Calculated properties

compound & space group & case & theory & result \\
\hline
rubidium potassium aluminum oxide (Rb$_{2}$KAlO$_{3}$) & Cmme & - & DFT-r2SCAN & bulk modulus B 60 GPa \\
Ti$_{4}$MnRu$_{3}$ intermetallic & P4/mmm & non-spin-polarized & DFT-r2SCAN & shear modulus of elasticity 103 GPa; elastic modulus (E) 268 GPa \\
Ba2MgMoO6 & Fm-3m & - & DFT-r2SCAN & formation energy from the elements -2.9 eV atom⁻¹ \\
gallium molybdenum oxide (GaMoO$_{4}$) & I4$_{1}$md & - & r2SCAN+U & shear modulus of elasticity 105 GPa; elastic modulus (E) 271 GPa \\